With PBE, we obtain for TiPtSi [F-43m, No. 216] (uniaxially strained by +0.5% along [001]) a static relative permittivity of 24.